Within r2SCAN, a B<sub>C</sub>-F<sub>C</sub> pair in 4H-carborundum (4H polytype, 0 charge state, C site with 4 Si neighbors at 1.89 Å) (remark: such values missed their lab check; the frozen core may make Si's shifts 10 to 20% too large) is found to have an initial-state Si 2p binding-energy shift from the perfect crystal (one atom 4.2 Å from the defect's centre) of 0.20 eV.
Within r2SCAN+rVV10, imidazole adsorbed on amorphous SiO2 with 4.1 F per nm² (molecular adsorption, coverage 0.69 nm⁻²) (remark: distant slab atoms move, so it may depend on the cell's size; one small patch, and a learned potential made the glass; the surface is metastable, as it has a lower form) is found to have a shortest bond from adsorbate N to surface Si of 1.89 Å, a shortest hydrogen bond (N-H···F, from the adsorbate's H to the acceptor) of 2.02 Å, a largest change in C-N bond length on adsorption of -0.029 Å and a largest change in C-C bond length on adsorption of -0.013 Å.
Within PBEsol on HSE06 geometries, a V<sub>O</sub>-V<sub>Zr</sub> pair in baddeleyite (zirconium(IV) oxide) (charge -3, spin 1/2, on the O site with 3 Zr at a mean 2.09 Å, about C1 symmetry, nucleus: O with 2 Zr at 1.94 to 1.95 Å, 3.66 Å from the atom with the most spin) is found to have an isotropic ¹⁷O hyperfine coupling a of -4.83 MHz, an axial ¹⁷O hyperfine coupling b (A∥ = a + 2b) of -0.91 MHz, a quadrupole coupling eQVzz/h of ¹⁷O of 1.19 MHz and a net spin on the atom (in its Voronoi cell) of 0.022 electrons.
Within RPBE + a Boltzmann size-effect model, cubic Laves phase Al2La [Fd-3m] (averaged over orientations, single crystal with fully diffuse surfaces) (remark: not checked against measurements; its bulk resistivity comes from a calculation that missed its lab check) is found to have a square-wire resistivity at 295 K (5 nm wide) of 88.9 μΩ cm, a square-wire resistivity at 295 K (10 nm wide) of 72.2 μΩ cm, a square-wire resistivity at 295 K (20 nm wide) of 64.1 μΩ cm and a square-wire resistivity at 295 K (50 nm wide) of 59.4 μΩ cm.
gaseous NbH3⁻ (quartet, anion of: niobium trihydride) was studied in ωB97X-D3(BJ), where its zero-point energy equals 0.357 eV.
Within rev-vdW-DF2, decomposition of adsorbed CCCHCHCC to adsorbed CCHCHCC and adsorbed atomic carbon on the Mo(321) surface is found to have a C-C distance in the transition state (breaking bond) of 2.05 Å, a magnitude of the transition state's imaginary frequency (rigid slab) of 298 cm-1, a net Bader charge on the adsorbate in the transition state of -3.22 e and a zero-point correction to the forward barrier of -0.06 eV.
gaseous Ru(MeCp)(dmpd) (name: (2,4-dimethylpentadienyl)(methylcyclopentadienyl)ruthenium) was studied in binary-encounter-Bethe (BEB) theory on Hartree-Fock orbitals with an ωB97M-V threshold (remark: not checked against measurements; Hartree-Fock's electronic state may differ from DFT's), where its total electron-impact ionization cross section at 50 eV equals 34.0 Å², its total electron-impact ionization cross section at 70 eV equals 36.0 Å², its total electron-impact ionization cross section at 100 eV equals 35.0 Å², its total electron-impact ionization cross section at 200 eV equals 27.9 Å², its total electron-impact ionization cross section at 500 eV equals 16.4 Å² and its total electron-impact ionization cross section at 1000 eV equals 9.93 Å².
Within r2SCAN ΔSCF on r2SCAN+rVV10 geometries, an N atom (bonded to 2 C and Ta; one of 5 alike) of intact adsorbed Ta(NMe2)5 on monoclinic HfO<sub>2</sub>(-111) hydroxylated to 2.3 bridged and 2.3 terminal OH groups/nm² (adsorption density 0.76 nm⁻²) (remark: its lab check passed, but had no case like this; at best metastable, as a reacted form is lower) is found to have a core-level N 1s binding energy (from the vacuum level of the adsorbate-free surface, calibrated to one measured line) of 402.15 eV.
Within r2SCAN+rVV10//rev-vdW-DF2, *SiCl<sub>2</sub> → *SiCl + *Cl on NiSi<sub>2</sub>(111) (Si-terminated) (remark: not checked against measurements) is found to have a reaction energy (each species adsorbed separately) of -0.26 eV.
Within B2GP-PLYP-D3(BJ)//ωB97X-D3(BJ), the ionizing collision of an electron with a free SbBr<sub>2</sub> molecule producing SbBr + Br⁺ + 2e (remark: not checked against measurements) is found to have a thermochemical threshold energy at 0 K of 14.32 eV.
The reaction Mo(CO)6 → MoC6O6(NH2)* (in which the surface's Si-N bond parts, with what it took from the surface in brackets) at a full inhibitor layer of pivalic acid (bound by tBuCOOH + NH2* → C5H9O2* + NH3; 3.4 per nm²), less one molecule per cell, on amorphous Si<sub>3</sub>N<sub>4</sub>, surface groups: 4.3 NH<sub>2</sub>/nm² + 4.3 NH/nm² (surface cell area 1.16 nm²) was studied in r2SCAN+rVV10 (remark: not checked against measurements; its edge-sharing tetrahedra may be unusually reactive; one patch of a glass that a learned potential made; the slab has a lower form), where its transition-state energy (relative to the separated reactants) equals 1.79 eV, its activation barrier (from the adsorbed state) equals 2.37 eV, its shift of the transition-state energy by the inhibitor (inhibited less uninhibited surface, each at its best site) equals 0.79 eV and its reaction energy (from the separated reactants to the adsorbed products) equals 0.52 eV.
Within r2SCAN on r2SCAN+rVV10 geometries, the reaction Si-O + HF → Si-F + H-O of one molecule with one Si-O bond in amorphous SiOCN with 11% H (modelled as Si40O40N18C10H14) (at one 1.62 Å bond picked as typical, with the attacked Si bonded to 3 O and 1 N, and the leaving O to 2 Si at an angle of 120° to the bond) (remark: barely checked against measurements; the glass is a bond-switching model; probably about 0.2 eV too low, to judge by coupled cluster on molecules; the attacked bond doesn't fully break; a higher saddle may lie on the way) is found to have a transition-state energy (relative to the free gas and the empty glass) of 1.22 eV and an activation barrier (from the molecule's lowest state beside the bond) of 1.59 eV.
Within r2SCAN with semicore states, an O atom (bonded to 2 In, 1 Ga and 1 Zn at 1.92 to 2.24 Å) in non-crystalline InGaZnO<sub>4</sub> formed by cooling at 270 kelvin per picosecond (pristine, quenched model 7) (remark: such values missed their lab check; a learned potential made the glass) is found to have a quadrupole coupling C_Q of ¹⁷O of 1.87 MHz.
Within ωB97M-V//ωB97X-D3(BJ), the gas-phase dissociative ionization e⁻ + Si(SiMe3)F2 → SiF2 + SiMe3⁺ + 2 e⁻ (remark: not checked against measurements) is found to have a thermochemical threshold energy at 0 K of 7.32 eV.
SiHF2 adsorbed on Si-terminated tetragonal MoSi2(112) was studied in optB88-vdW//rev-vdW-DF2 (remark: the same calculation in rev-vdW-DF2 missed its lab check; some starts fell apart, so it may be short-lived), where its formation energy (against HF(g), SiH4(g) and H2(g)) equals -3.37 eV.
Within ωB97M-V//ωB97X-D3(BJ), the gas-phase dissociation InMe(NiPr2)⁻ → InMe⁻ + NiPr2 (remark: not checked against measurements) is found to have a dissociation energy at 0 K of 2.52 eV.